Within MACE-MPA-0 (machine-learned potential), O substituting for N (5-fold site) in K2BC3N3 in Fdd2 (1 in 12) (remark: doubtful: it relaxed to a cell whose proportions differ from the given one's by over 8%) is found to have an energy of substitution of -1.1 eV. Within HSE06+D3(BJ), TaVCdBr6 in Cm is found to have a theoretical energy gap of 0.0 eV. Substitutional Mn on the Al site (Mn_{Al}) (next to 1 C and 3 N) in Al8C3N4 in R-3m, #166 (1 out of 24) was studied in DFT-r2SCAN, where its DOS within ~0.4 eV of EF equals 0.108 states/eV per atom, its spin polarisation near the Fermi level equals 44.78 % and its max. atomic spin moment ms equals 3.460 μ_B. SrCa3Zr4O12 in Pm, #6 was studied in DFT-PBEsol, where its electron effective mass equals 0.81 m_e. Substitutional Hf on the Sc site (Hf_{Sc}) (next to 5 Br and 1 Co) in Sc7CoBr12 in R-3, #148 (14.3% Hf-doped) was studied in DFT-r2SCAN, where its total spin magnetic moment of the cell equals 1 μ_B and its max. atomic spin moment ms equals 0.543 μ_B. Substitutional Ga on the Si site (Ga_{Si}) (next to 5 Si, 1 V and 4 W) in VWSi4 in P4/mmm, #123 (1 out of 16) was studied in DFT-PBEsol, where its DOS within ~0.4 eV of EF equals 0.339 states/eV per atom. Zr2CrZn in P4/mmm, #123 was studied in r2SCAN+rVV10, where its DOS within ~0.2 eV of EF equals 1.048 states/eV per atom and its mean Fermi velocity ⟨vF⟩ equals 2.996 10⁵ m/s. The (10-10) facet of Hf3NbAl2 in P-3m1, #164 (8.3 Å thick film) was studied in DFT-PBEsol, where its work function equals 3.9 eV. The (10-11) facet of HgAs2 in P-3m1, #164 (8.4 Å thick film) was studied in DFT-HSE06, where its theoretical energy gap equals 0.0 eV. Within DFT-PBEsol, substitutional Se on the Bi site (Se_{Bi}) in CsNa2Bi in P-3m1, #164 (1 out of 8) is found to have an energy of substitution of -1.2 eV. A nanosheet of Cu2STe in P4mm, #99 (4-layer) was studied in rev-vdW-DF2 (remark: doubtful), where its work function equals 6.3 eV. Within DFT-r2SCAN, substitutional W on the Nb site (W_{Nb}) in Nb2C in P-3m1, #164 (1 out of 18) is found to have a DOS within ~0.4 eV of EF of 0.384 states/eV per atom. Within DFT-PBEsol, CoPd3Ni3 in Imm2 is found to have a compression modulus of 213 GPa. The (11-20) facet of Mg5Zn in P-6m2, #187 (6.3 Å thick film) was studied in DFT-r2SCAN, where its DOS within ~0.2 eV of EF equals 0.449 states/eV per atom. Within DFT-PBEsol, the (001) facet of InSnSe3 in P-1, #2 (14.4 Å thick film) is found to have a surface energy γ of 0.4 J/m². Within DFT-r2SCAN, substitutional S on the As site (S_{As}) in Al5P3AsSb in R3m, #160 (1 out of 4) is found to have a lattice parameter a of 3.990 Å, a lattice parameter c of 48.79 Å, a mean distance between the dopant and its 4 nearest neighbours of 2.460 Å and a change in average atomic volume of -0.929 %. Within r2SCAN+rVV10, the (101) facet of CrNi4 in I4/m, #87 (8.7 Å thick film) is found to have a DOS within ~0.2 eV of EF of 1.382 states/eV per atom. Within DFT-HSE06, Ag3GeS4 in I-42m, #121 is found to have a DOS within ~0.4 eV of EF of 0.501 states/eV per atom. Within DFT-r2SCAN, a neutral Ir-on-Zn antisite (Ir_{Zn}) (next to 4 Ir and 8 Zn) in IrAu2Zn5 in C2/m, #12 (32 atoms/cell) is found to have an average nearest-neighbor outward relaxation at the defect site of -0.007 Å and a largest displacement of a host atom of 0.110 Å. Ni8Ga2Sb in C2/m, #12 was studied in DFT-PBEsol, where its volume equals 12 Å^3/atom. The (11-20) facet of V2GaC in R3m, #160 (4.3 Å thick film) was studied in DFT-PBEsol, where its average nearest-neighbor distance equals 2.085 Å, its distance between the top and bottom atomic planes of the slab equals 2.980 Å and its shortest interatomic distance equals 1.904 Å. Substitutional Sb on the Nb site (Sb_{Nb}) (13-fold site) in a sheet of Nb2Se (1 out of 16) was studied in DFT-PBEsol (remark: doubtful), where its work function equals 4.1 eV. Within HISS, TiRhCoZn in F-43m, #216 is found to have a theoretical energy gap of 0.0 eV. Within B3LYP, Cs2NaAsBr6 in Fm-3m, #225 is found to have a theoretical largest gap near EF of 3.616 eV and a theoretical energy gap between occupied and unoccupied states of 3.616 eV. Within DFT-PBEsol, LaSnSbO6 in P312, #149 (remark: doubtful) is found to have a harmonic mean of the directional hole effective masses of 2.570 m_e. Substitutional Ti on the vanadium site (Ti_{V}) in V2NbMoS8 in Imm2, #44 (1 out of 4) was studied in rVV10, where its DOS within ~0.4 eV of EF equals 0.493 states/eV per atom, its spin polarisation near the Fermi level equals 17.59 %, its total spin magnetic moment of the cell equals 3.137 μ_B and its max. atomic spin moment ms equals 0.861 μ_B. Within DFT-r2SCAN, Y4Ni2AlGa in P4/mmm, #123 is found to have a DOS within ~0.4 eV of EF of 0.586 states/eV per atom and an Y2NiGa–Y2NiAl mixing energy (P4/mmm endmembers as reference) of 6.055 meV/atom. Within DFT-HSE06, Ca substituting for Mg in Rb2MgMnF6 in P4/mmm (1 in 4) (remark: not the ground state) is found to have a theoretical largest gap near EF of 5.036 eV, a theoretical energy gap between occupied and unoccupied states of 5.036 eV, a total spin magnetic moment of the cell of 20 μ_B and a max. atomic spin moment ms of 4.425 μ_B. The (100) facet of MgZnO2 in Pmma, #51 (10.6 Å thick film) was studied in HSE12, where its E_vac − E_VBM equals 6.3 eV. Within rMS-RPBEl, Ni2GaS3 in Cc, #9 is found to have a DOS within ~0.4 eV of EF of 0.779 states/eV per atom. Within BEEF-vdW, the (001) surface of Pd5Al2 in C2/c (7.1 Å film) (remark: doubtful: it includes the strain energy of another functional's geometry) is found to have a surface energy γ of 1.5 J/m². Within DFT-HSE06, the (110) surface of B2 ScZn in Pm-3m (11.7 Å film) is found to have a work function of 3.9 eV.